DFT results

compound & symmetry & case & theory & WF [eV] \\
\hline
MgLa$_{3}$Pt$_{2}$AuIn$_{2}$ & #38 & (010) facet, 13.2-Å-thick slab & GGA-PBEsol & 2.8 \\